We ran r²SCAN+rVV10 on Ti₂In₂N in P-3m1, trigonal and found that its average volume per atom is 16.2 Å³/atom.
We ran r²SCAN on La3BeAlS7 in P63 and found that its average volume per atom is 23.2 Å³/atom.
When LiBiO3 in Pccn is calculated with r²SCAN0, the average volume per atom is 11.3 Å³/atom.
When BaSiP2 in C2/c is calculated with r²SCAN+rVV10, the average volume per atom is 24.8 Å³/atom.